Simulation summary

Crystal; Space group; Case; Method; Bader charge of the In atom (defect charge 0) [e]
BiSbTe3; P2/m, No. 10; In replacing Bi, ordered alloy; r²SCAN+rVV10; 0.87